reaction WCl5(C2H4)(g) → WCl5(g) + C2H4(g); r²SCAN-D4//ωB97X-D3(BJ) (remark: not checked against measurements); bond dissociation energy at 0 K 0.34 eV
ZB InP, interstitial oxygen atom (O_i), charge-state-specific ground-state geometry; hybrid DFT (HSE06); change in formation energy at a hydrostatic volume change of -1.5% (charge 0) 93 meV; change in formation energy at a hydrostatic volume change of +1.5% (charge 0) -92 meV; change in formation energy at -2% biaxial strain in the (001) plane in the most favourable orientation (charge 0) 95 meV; change in formation energy at +2% biaxial strain in the (001) plane in the most favourable orientation (charge 0) -146 meV; change in formation energy at -1% strain under uniaxial stress along [110] in the most favourable orientation (charge 0) -3 meV; change in formation energy at +1% strain under uniaxial stress along [110] in the most favourable orientation (charge 0) -72 meV
single Mo adatom on the Ta_0.75Ni_0.25 top layer of Ta(110); r²SCAN+rVV10 (remark: this method missed its lab check on metal adatoms; the slab's magnetism may be an artefact; the added element's arrangement is assumed); adsorption energy from the free atom (negative if bound) -4.970 eV
Ruddlesden-Popper Ba3Ti2O7, stress-free, space group Fmm2, the ideal Ruddlesden-Popper cell's axes a ≤ b; PBEsol on r²SCAN+rVV10 geometries (remark: this method missed its lab check); optical permittivity along a 5.49; optical permittivity along b 5.49; optical permittivity along c 5.40
amorphous AlOF, reaction Al* + F* + HNMe2(g) → Al(NMe2)* + HF(g) at a top Al atom (originally bonded to 4 F and 2 O), in a rebuilt form of the surface, 1.39 nm² cell; RPBE//r²SCAN+rVV10 (remark: not checked against measurements; one site of one small amorphous model); reaction energy of the ligand's uptake 1.36 eV
rutile TiO2 with 1 Hf for Ti in 8 formula units, stress-free, space group C2/m, the ideal rutile cell's axes a ≤ b, single domain at 0 K and fixed strain; DFT (PBEsol) (remark: the same calculation in r2SCAN+rVV10 missed its lab check; undoped rutile TiO2 comes out much too soft); permittivity between fields of ±1 MV/cm (along c) 251; polarization induced by 1 MV/cm (along c) 22.13 μC/cm²; energy density stored at 1 MV/cm (along c) 9.90 J/cm³
gaseous HfMeCl⁻, doublet, anion of: chloro(methyl)hafnium; ωB97X-D3(BJ); Hirshfeld charge on the Hf atom -0.19 e; Hirshfeld charge on the methyl ligand -0.41 e; Hirshfeld charge on the Cl atom -0.40 e; Hirshfeld spin population on the Hf atom 0.97; Hirshfeld spin population on the methyl ligand 0.02; Hirshfeld spin population on the Cl atom 0.01
RP Sr3Sn2O7, stress-free, space group Cmc21, the ideal Ruddlesden-Popper cell's axes a ≤ b, single domain at 0 K and fixed strain; DFT (LDA) (remark: not checked against measurements); static permittivity along a 16.7; static permittivity along b 16.7; static permittivity along c 12.6
diamond cubic Si, substitutional scandium (Sc_Si), charge 0, spin 1/2, about Cs symmetry, nucleus: Si with 4 Si at 2.35 to 2.36 Å, 5.56 Å from the atom with the most spin, mean of 3 alike; DD-PBE0 on HSE06 geometries (remark: sensitive to the k-mesh); net spin on the atom (in its Voronoi cell) 0.021 electrons
hexagonal GaN, potassium at the gallium position (K_Ga), charge-state-specific ground-state geometry; hybrid DFT (HSE06) (remark: not checked against measurements); transition level above valence band (-1/-2) 1.62 eV; pressure coefficient of the transition level's height above the valence band (-1/-2) 4 meV/GPa; pressure coefficient of the transition level's depth below the conduction band (-1/-2) 34 meV/GPa
amorphous multicomponent oxide with In, Ga and Zn cations in a mole ratio of 2:1:1, O atom (bonded to 1 In, 1 Ga and 1 Zn at 1.84 to 2.14 Å), quenched structure 3, no defects; HSE06 on r²SCAN geometries (remark: such values missed their lab check; a learned potential made the glass); quadrupole coupling C_Q of ¹⁷O -3.61 MHz
gas-phase silylation Si(CH3)3(N(CH3)2) + SiH4 → CH3Si(CH3)2SiH3 + HN(CH3)2; transition-state theory with Eckart tunneling on ωB97M-V//ωB97X-D3(BJ) (remark: not checked against measurements); log10 of the reaction probability per collision (100 °C, high-pressure limit) -31.5; log10 of the reaction probability per collision (200 °C, high-pressure limit) -25.8; log10 of the reaction probability per collision (300 °C, high-pressure limit) -22.0; log10 of the reaction probability per collision (400 °C, high-pressure limit) -19.3
neutral Pd atom interacting with a neutral Ta atom in vacuum, vs. Ecm, classical scattering on the repulsive part of V(r), lowest state found; scalar-relativistic CCSD(T) (remark: not checked against measurements; less sure, as one determinant describes the pair poorly); momentum-transfer cross section (at 100 eV) 4.85 Å²; momentum-transfer cross section (at 300 eV) 3.26 Å²; momentum-transfer cross section (at 1000 eV) 1.95 Å²; momentum-transfer cross section (at 3000 eV) 1.11 Å²
cubic O3SrTi, interstitial nickel atom (Ni_i), chemical potentials referenced to the elemental phases; hybrid DFT (HSE06) (remark: a lower state may be missing; a hybrid suits this metal reservoir poorly; not checked against measurements); formation energy with Fermi level in mid gap 0.59 eV; most stable charge with Fermi level in mid gap 2 e; formation energy with Fermi level at valence band top (charge +4) -3.65 eV; formation energy with Fermi level at valence band top (charge +3) -3.31 eV; formation energy with Fermi level at valence band top (charge +2) -2.74 eV; formation energy with Fermi level at valence band top (charge +1) -0.07 eV
interstitial O in non-crystalline InGaZnO4, charge -2, as an oxide ion, with O bonded to Ga at 1.89 Å, In at 2.17 Å, In at 2.31 Å, In at 2.39 Å; DFT (r2SCAN) (remark: a learned potential made the glass); highest harmonic wavenumber of the defect's atoms, with the host held 564 cm-1; Bader charge of that O -1.31 e
a-InZnO (In:Zn = 1:3), In atom (bonded to 6 O; 3.31 Å from the defect) at interstitial H (charge -1; as a hydroxyl; nearest metals Zn at 2.2 Å, Zn at 2.4 Å, Zn at 2.4 Å, In at 2.6 Å and Zn at 2.7 Å); HSE06 on r²SCAN geometries (remark: such values missed their lab check, which had only other elements; a learned potential made the glass; it may ionize in a larger cell; metals trap two of the electrons, and in HSE06 such forms are almost never as stable as charge +1; includes a lasting rearrangement of the glass); quadrupole coupling C_Q of ¹¹⁵In -300 MHz
substrate-free alpha-Ga2O3 film (R-3c corundum) with (01-12) orientation and 3 layers of cations, indices based on a 5.0 × 5.0 × 13.4 Å unit cell, bare surfaces; r²SCAN+rVV10 (remark: not checked against measurements); mean bond length of O bound to 2 cations (at the face with the higher vacuum level) 1.80 Å; mean Bader charge of O bound to 2 cations (at the face with the higher vacuum level) -1.16 e; mean bond length of O bound to 3 cations (at the face with the higher vacuum level) 1.91 Å; mean Bader charge of O bound to 3 cations (at the face with the higher vacuum level) -1.26 e
gaseous Ge(dmamp)2, name: bis(1-dimethylamino-2-methyl-2-propoxo)germanium; B2GP-PLYP-D3(BJ)//ωB97X-D3(BJ) (remark: not checked against measurements); vertical ionization energy 7.01 eV; adiabatic ionization energy 6.22 eV
neutral Ca atom interacting with a neutral Tc atom in vacuum, vs. Ecm, classical scattering on the repulsive part of V(r), lowest state found; scalar-relativistic LDA (remark: not checked against measurements); momentum-transfer cross section (at 100 eV) 3.78 Å²; momentum-transfer cross section (at 300 eV) 2.39 Å²; momentum-transfer cross section (at 1000 eV) 1.30 Å²; momentum-transfer cross section (at 3000 eV) 0.644 Å²
β-Si3N4(0001) with 6.0 F and 6.0 NH per nm², after replacing 2.7 N per nm² by 3 F each, 1.50 nm² cell; r²SCAN+rVV10 (remark: a rebuilt layer, which a real surface needn't reach; this coverage is unstable against its neighbours, or a lower structure was missed); mean Bader charge (added F bonded to 1 Si) -0.87 e; mean F-Si bond length (added F bonded to 1 Si) 1.590 Å
gas-phase dissociative electron attachment e⁻ + Rh(C5Me5)(CO)2 → Rh(C5Me5)(CO)⁻ + CO; r²SCAN-D4//ωB97X-D3(BJ) (remark: not checked against measurements); thermochemical threshold energy at 0 K 1.19 eV
bare Co(0001), O atom (in CO; bonded to C) of reacted Mo(CO)6 (split into C5MoO5 (on Co) and CO (on Co)), coverage 1.19 per nm²; r²SCAN on r²SCAN+rVV10 geometries (remark: other products may be lower); Bader charge of O (ground state) -1.08 e; Bader charge of O (with the core hole, counting its charge) -0.72 e; adsorbate's gain of Bader electrons with the core hole (which overstates the charge transfer) 0.97
P21/c ZrO2 co-doped with 12.5% Ga on the cation sublattice and 6.25% F on the anion sublattice, zero external stress, random alloy modelled by one Zr28Ga4O60F4 SQS; r²SCAN+rVV10 (remark: not checked against measurements); shortest edge of the pseudocubic cell 5.121 Å; middle edge of the pseudocubic cell 5.139 Å; longest edge of the pseudocubic cell 5.353 Å
ZrCp(NMe2)3 adsorbed on bare Ti(0001), coverage 0.84 per nm², reacted: split into ZrC9H15N2 (on Ti), 4 × H (on Ti) and C2H4N (on Ti), 1 Zr-N and 4 C-H bonds opened; r²SCAN+rVV10 (remark: this method missed its lab check; the slab's magnetism is unchecked; the slab's magnetism is probably much exaggerated; other products may be lower); reactive adsorption energy from the gas (negative if exothermic) -9.70 eV